Simulation summary

crystal; system; method; remark; solution energy (taking up hexagonal La2O3 and giving off monoclinic ZrO2) [eV per La]
a free-standing (-111) film of 6 cation layers cut from monoclinic (P21/c) ZrO2; 2×1 cell, bare, doped with 2 La for Zr and 1 O vacancy per 89 Å² cell, dopants in the outermost cation layer; one-shot HSE06 on r2SCAN+rVV10 orbitals and geometries; not checked against measurements; -0.736